Computed values

crystal & space group & system & functional & remark & result \\
\hline
Cu$_6$Ni$_2$Co$_3$Rh & I4/mmm, tetragonal & - & mBEEF & - & average DOS within approximately ±0.4 eV of the Fermi level 0.724 states/eV per atom; spin polarisation of the electronic states near the Fermi level -56.90 %; largest on-site spin moment 2.136 μB \\
ordered Ta$_{0.5}$Nb$_{0.5}$Au$_3$Zn$_2$ & P4/mmm, tetragonal & under 10 GPa pressure & DFT (r2SCAN) & - & average DOS within approximately ±0.4 eV of the Fermi level 0.376 states/eV per atom \\
Y5Ti3N8 & R-3m & - & HSE03 & - & average DOS within approximately ±0.4 eV of the Fermi level 0.238 states/eV per atom \\
Mn4P3 & C2/m & at 3 GPa & DFT (PBEsol) & doubtful: the cells may be in different spin or electronic states, so their differences needn't come from the stated change & average DOS within approximately ±0.4 eV of the Fermi level 0.883 states/eV per atom; spin polarisation of the electronic states near the Fermi level 8.89 %; largest on-site spin moment 1.819 μB \\